Ca2Rh (Fm-3m), (111) surface, 7.9 Å film | r²SCAN | surface formation energy: 0.6 J/m^2
Ti2RhC (R-3m), (11-20) surface, 4.4 Å film | r²SCAN+SOC (remark: doubtful: it includes the strain energy of another functional's geometry) | surface formation energy: 2.6 J/m^2
Rb2AgCl7 (C2/m), (010) surface, 10.3 Å film | PBEsol | surface formation energy: 0.1 J/m^2
Co1 Cu1 Sn4(11$\bar{2}$0) surface (R$\bar{3}$m, #166), film 4.4 angstroms in thickness | SevenNet-l3i5 (machine-learned potential) | surface formation energy: 0.6 J/m^2
Ag1 Ca6 Ga5(010) surface (Cmmm, #65), film 23.0 angstroms in thickness | HSEsol (remark: doubtful: it includes the strain energy of another functional's geometry) | surface formation energy: 0.8 J/m^2
Ga2 La1 Ni1 Ru1(100) surface (P4/nmm, #129), film 4.3 angstroms in thickness | r²SCAN+rVV10 | surface formation energy: 1.3 J/m^2
ScAgTe2 (R3m), (11-20) surface, 6.3 Å film | r²SCAN+rVV10+SOC (remark: doubtful: it includes the strain energy of another functional's geometry) | surface formation energy: 0.6 J/m^2
Au2SnSb (R3m), (11-20) surface, 4.1 Å film | vdW-DF-cx (remark: doubtful: it includes the strain energy of another functional's geometry) | surface formation energy: 0.8 J/m^2
Ca1 Sc1 Se2(10$\bar{1}$0) surface (R$\bar{3}$m, #166), film 3.4 angstroms in thickness | r²SCAN | surface formation energy: 1.0 J/m^2
In2GaPSb2 (I-4m2), (100) surface, 8.7 Å film | PBEsol | surface formation energy: 0.5 J/m^2
Cd1 S1 Te2 Zn2(100) surface (I$\bar{4}$m2, #119), film 6.3 angstroms in thickness | PET-OMAD-S (machine-learned potential) | surface formation energy: 0.3 J/m^2
Al1 Ga2 Zr1(100) surface (I$\bar{4}$m2, #119), film 3.9 angstroms in thickness | MS-B86bl (remark: doubtful: it includes the strain energy of another functional's geometry) | surface formation energy: 1.6 J/m^2
Ag1 Ga1 Se3 Zn1(010) surface (Cm, #8), film 10.0 angstroms in thickness | r²SCAN+SOC (remark: doubtful: it includes the strain energy of another functional's geometry) | surface formation energy: 0.3 J/m^2
Mn2 O6 Ti1(10$\bar{1}$0) surface (P$\bar{3}$1m, #162), film 16.5 angstroms in thickness | PBEsol+U (remark: not the ground state; doubtful: it includes the strain energy of another functional's geometry) | surface formation energy: 2.2 J/m^2
Bi1 Lu1 O4(010) surface (C2/c, #15), film 10.9 angstroms in thickness | r²SCAN+D4 | surface formation energy: 1.6 J/m^2
Co5 Fe1(110) surface (P4/mmm, #123), film 6.9 angstroms in thickness | rev-vdW-DF2 (remark: doubtful: it includes the strain energy of another functional's geometry) | surface formation energy: 2.9 J/m^2
Ag3 Ru1 Sc4(110) surface (P4/mmm, #123), film 11.5 angstroms in thickness | PET-MAD-S 1.6 (machine-learned potential) | surface formation energy: 1.4 J/m^2
α-Mg$_2$C$_3$(001) surface, film 3.7 angstroms in thickness | SCAN (remark: doubtful: it includes the strain energy of another functional's geometry) | surface formation energy: 1.1 J/m^2
Ba1 O4 Te1(001) surface (P2$_1$/c, #14), film 13.5 angstroms in thickness | PBEsol+D3(BJ) (remark: doubtful: it includes the strain energy of another functional's geometry) | surface formation energy: 0.7 J/m^2
Al1 Au2 Ba1 Ga1(100) surface (I$\bar{4}$m2, #119), film 4.5 angstroms in thickness | r²SCAN+D3(BJ)-ATM+SOC | surface formation energy: 1.0 J/m^2
Hf1 Pd4 Pt3(100) surface (Immm, #71), film 9.8 angstroms in thickness | BEEF-vdW (remark: doubtful: it includes the strain energy of another functional's geometry) | surface formation energy: 1.8 J/m^2
Ge2 P1 Sc6 Te3(010) surface (C2/m, #12), film 5.9 angstroms in thickness | r²SCAN | surface formation energy: 1.3 J/m^2
In3GaNAs3 (Cm), (010) surface, 8.1 Å film | r²SCAN | surface formation energy: 0.5 J/m^2
Cu1 Ga1 La1 Ni1(11$\bar{2}$0) surface (R3m, #160), film 10.5 angstroms in thickness | PBEsol | surface formation energy: 1.4 J/m^2
Nb2CN (P63/mmc), (11-20) surface, 7.8 Å film | HSE06 (remark: doubtful: it includes the strain energy of another functional's geometry) | surface formation energy: 2.6 J/m^2
B2 W1(11$\bar{2}$0) surface (R$\bar{3}$m, #166), film 11.7 angstroms in thickness | r²SCAN+SOC | surface formation energy: 3.6 J/m^2
Ga1 In4 Se1 Te4(100) surface (Imm2, #44), film 4.3 angstroms in thickness | PET-OMAD-S (machine-learned potential) | surface formation energy: 0.3 J/m^2
S1 Se2 Zn3(100) surface (I$\bar{4}$m2, #119), film 3.9 angstroms in thickness | PET-MAD-S 1.6 (machine-learned potential) | surface formation energy: 0.4 J/m^2
Fe1 Ta2 V1(110) surface (P4/mmm, #123), film 8.7 angstroms in thickness | PBEsol | surface formation energy: 2.9 J/m^2
Ir2 Ru1 W3(101) surface (P4/mmm, #123), film 5.4 angstroms in thickness | TM (remark: doubtful: it includes the strain energy of another functional's geometry) | surface formation energy: 3.6 J/m^2
Au1 Cu1(101) surface (I4$_1$/amd, #141), film 10.3 angstroms in thickness | rev-vdW-DF2 (remark: doubtful: it includes the strain energy of another functional's geometry) | surface formation energy: 1.6 J/m^2
Ba4 In1 Zn2(10$\bar{1}$1) surface (R$\bar{3}$m, #166), film 14.6 angstroms in thickness | BEEF-vdW (remark: doubtful: it includes the strain energy of another functional's geometry) | surface formation energy: 0.4 J/m^2